Computed values

The etch step (*O)SiF3 + ClF3(g) → *OClF2 + SiF4(g) (ClF3 breaking the last Si-O back bond; once the site has reacted with 2 HF) on single-silanol-terminated (101) surface of α-cristobalite SiO2 with a hydroxyl density of 4.9 nm⁻² (in-plane cell area of 1.63 nm²) was studied in RPBE//r2SCAN+rVV10 (remark: not checked against measurements; a better way to the gas may need less), where its desorption energy of the gas-phase product equals -0.33 eV.